First-principles data

| Formula | System | Method | Remark | Result |
|---|---|---|---|---|
| 12.8 S atoms nm⁻² on initially bare CoSi$_2$(111) ending in a Si-Co-Si trilayer | reaction S(g) → S(surface), periodic surface cell, 1.10 nm² in area | RPBE//r2SCAN+rVV10 | not checked against measurements; a rebuilt layer, which a real surface needn't reach | mean reaction energy (from zero up to this coverage) -3.62 eV |
| AlN(10-10) passivated by one NH$_2$ on each outermost Al and one H on each outermost N, with 8.6 HCl per nm² adsorbed | reaction HCl(g) → HCl(surface, split or whole), periodic surface cell, 0.93 nm² in area | r2SCAN+rVV10 | not checked against measurements; a rebuilt layer, which a real surface needn't reach | mean reaction energy (from 6.5 per nm² up to this coverage) -1.67 eV |
| originally adsorbate-free diamond(100) with rows of non-buckled dimers in 2×1 order, with 7.9 Cl nm⁻² added by adsorption | reaction Cl(g) → Cl(surface), periodic surface cell, 1.01 nm² in area | rev-vdW-DF2//r2SCAN+rVV10 | r2SCAN+rVV10 missed its lab check on metals; r2SCAN+rVV10's magnetism here may be an artefact | mean reaction energy (from zero up to this coverage) -3.44 eV |
| NbN(100), starting from the clean surface, with 1.3 N per nm² each exchanged for 3 F | reaction N(surface) + 3 HF(g) → 3 F(surface) + NH3(g), periodic surface cell, 0.78 nm² in area | r2SCAN+rVV10 | not checked against measurements | mean reaction energy (from zero up to this coverage) -4.30 eV |
| initially bare Nb(110), after adsorbing 3.3 N per nm² | reaction NH3(g) → N(surface) + 3/2 H2(g), 0.92 nm² cell | RPBE//r2SCAN+rVV10 | r2SCAN+rVV10 missed its lab check | mean reaction energy (from zero up to this coverage) -1.44 eV |
| rearranged form of hydroxylated tetragonal SrTiO3(001), SrO-ended, with OH that bridge two Sr and lattice OH, after adsorbing 6.6 HF per nm² | reaction HF(g) → HF(surface, split or whole), 1.21 nm² cell | HSE06//r2SCAN+rVV10 | not checked against measurements; a rebuilt layer, which a real surface needn't reach | mean reaction energy (from zero up to this coverage) -1.40 eV; mean reaction energy (from 5.0 per nm² up to this coverage) -1.26 eV |
| Cl-passivated Ge(111), one Cl per top Ge, with 2.4 nm⁻² O added by adsorption | reaction 1/2 O2(g) → O(surface), periodic surface cell, 1.25 nm² in area | RPBE//r2SCAN+rVV10 | r2SCAN+rVV10 missed its lab check on metals; a rebuilt layer, which a real surface needn't reach | mean reaction energy (from zero up to this coverage) -1.32 eV; mean reaction energy (from 1.6 per nm² up to this coverage) -1.36 eV |
| rearranged form of hydroxylated hexagonal La2O3(0001), with OH, after replacing 2.5 OH per nm² by Cl | reaction OH(surface) + HCl(g) → Cl(surface) + H2O(g), 1.20 nm² cell | rev-vdW-DF2//r2SCAN+rVV10 | not checked against measurements; a rebuilt layer, which a real surface needn't reach | mean reaction energy (from 0.8 per nm² up to this coverage) -0.97 eV |
| initially bare Ag(111), after adsorbing 13.9 O per nm² | reaction H2O(g) → O(surface) + H2(g), 0.86 nm² cell | r2SCAN+rVV10 | this method missed its lab check; a rebuilt layer, which a real surface needn't reach | mean reaction energy (from zero up to this coverage) 1.94 eV |
| initially clean ZrN(100) with 2.4 nm⁻² N exchanged for O | reaction N(surface) + H2O(g) + 1/2 H2(g) → O(surface) + NH3(g), periodic surface cell, 0.84 nm² in area | r2SCAN+rVV10 | not checked against measurements | mean reaction energy (from zero up to this coverage) -0.33 eV; mean reaction energy (from 1.2 per nm² up to this coverage) -0.29 eV |
| F-terminated Si(111) (one F per top Si atom) with 1.7 F per nm² additionally adsorbed | reaction 1/2 F2(g) → F(surface), periodic surface cell, 1.15 nm² in area | r2SCAN+rVV10 | this method missed its lab check on metals; a rebuilt layer, which a real surface needn't reach | mean reaction energy (from zero up to this coverage) -3.43 eV |
| hydroxylated monoclinic ZrO2(001), with 7.5 bridging OH per nm², after replacing 5.6 OH per nm² by F | reaction OH(surface) + 1/2 F2(g) → F(surface) + 1/2 O2(g) + 1/2 H2(g), 1.07 nm² cell | RPBE//r2SCAN+rVV10 | not checked against measurements | mean reaction energy (from zero up to this coverage) -0.87 eV |
| initially bare Ru(10-10), after adsorbing 8.7 Br per nm² | reaction 1/2 Br2(g) → Br(surface), 0.92 nm² cell | rev-vdW-DF2//r2SCAN+rVV10 | r2SCAN+rVV10 missed its lab check; r2SCAN+rVV10's magnetism here may be an artefact | mean reaction energy (from zero up to this coverage) -2.16 eV; mean reaction energy (from 6.5 per nm² up to this coverage) -1.70 eV |
| initially bare GaAs(110), after adsorbing 3.0 Br per nm² | reaction 1/2 Br2(g) → Br(surface), 1.35 nm² cell | r2SCAN+rVV10 | this method missed its lab check on metals; a rebuilt layer, which a real surface needn't reach | mean reaction energy (from zero up to this coverage) -1.75 eV; mean reaction energy (from 1.5 per nm² up to this coverage) -2.02 eV |
| N-covered W(110) at a coverage of 10.6 N atoms/nm², starting from the clean surface | reaction 1/2 N2(g) → N(surface), periodic surface cell, 0.85 nm² in area | rev-vdW-DF2//r2SCAN+rVV10 | r2SCAN+rVV10 missed its lab check; a rebuilt layer, which a real surface needn't reach | mean reaction energy (from zero up to this coverage) -1.63 eV; mean reaction energy (from 7.1 per nm² up to this coverage) -1.19 eV |
| TiSi$_2$(C54)(001), rearranged from the bare surface, at 5.1 adsorbed I per nm² | reaction I(g) → I(surface), periodic surface cell, 1.57 nm² in area | RPBE//r2SCAN+rVV10 | not checked against measurements; a rebuilt layer, which a real surface needn't reach | mean reaction energy (from zero up to this coverage) -2.51 eV |
| initially bare Mo(100), after adsorbing 2.5 H per nm² | reaction H(g) → H(surface), 0.79 nm² cell | rev-vdW-DF2//r2SCAN+rVV10 | r2SCAN+rVV10 missed its lab check; r2SCAN+rVV10's magnetism here may be an artefact | mean reaction energy (from zero up to this coverage) -3.17 eV |
| 7.5 HCl nm⁻² on initially bare 4H-SiC(11-20) | reaction HCl(g) → HCl(surface, split or whole), periodic surface cell, 1.07 nm² in area | HSE06//r2SCAN+rVV10 | r2SCAN+rVV10 missed its lab check on metals | mean reaction energy (from zero up to this coverage) -3.21 eV; mean reaction energy (from 3.7 per nm² up to this coverage) -3.08 eV |
| F-covered Rh(100) at a coverage of 10.5 F atoms/nm², starting from the clean surface | reaction HF(g) → F(surface) + 1/2 H2(g), periodic surface cell, 1.15 nm² in area | rev-vdW-DF2//r2SCAN+rVV10 | r2SCAN+rVV10 missed its lab check | mean reaction energy (from zero up to this coverage) 0.07 eV |
| fully dehydroxylated, siloxane-bridged α-quartz SiO$_2$(0001) following uptake of 2.8 HCl/nm² on the clean surface | reaction HCl(g) → HCl(surface, split or whole), periodic surface cell, 1.44 nm² in area | r2SCAN+rVV10 | not checked against measurements; a rebuilt layer, which a real surface needn't reach | mean reaction energy (from zero up to this coverage) -0.76 eV; mean reaction energy (from 1.4 per nm² up to this coverage) -0.68 eV |
| GaN(10-10) with 4.1 × 10¹⁴ NH$_2$ cm⁻² replaced by Br, starting from one NH$_2$ per top Ga and one H per top N | reaction NH2(surface) + HBr(g) → Br(surface) + NH3(g), periodic surface cell, 0.99 nm² in area | rev-vdW-DF2//r2SCAN+rVV10 | not checked against measurements | mean reaction energy (from zero up to this coverage) -1.02 eV; mean reaction energy (from 2.0 per nm² up to this coverage) -0.91 eV |
| initially bare Au(100), after adsorbing 8.9 I per nm² | reaction I(g) → I(surface), 1.34 nm² cell | RPBE//r2SCAN+rVV10 | r2SCAN+rVV10 missed its lab check; a rebuilt layer, which a real surface needn't reach | mean reaction energy (from zero up to this coverage) -1.34 eV |
| initially clean α-Al$_2$O$_3$(0001) surface with 10.2 O atoms per nm² each replaced by 2 F | reaction O(surface) + 2 HF(g) → 2 F(surface) + H2O(g), periodic surface cell, 1.37 nm² in area | r2SCAN+rVV10 | not checked against measurements; a rebuilt layer, which a real surface needn't reach | mean reaction energy (from 7.3 per nm² up to this coverage) -1.37 eV |
| initially clean rutile GeO$_2$(110) with 5.6 O atoms per nm² each replaced by 2 F atoms | reaction O(surface) + F2(g) → 2 F(surface) + 1/2 O2(g), periodic surface cell, 1.07 nm² in area | rev-vdW-DF2//r2SCAN+rVV10 | not checked against measurements; sensitive to the slab's thickness | mean reaction energy (from zero up to this coverage) -3.94 eV |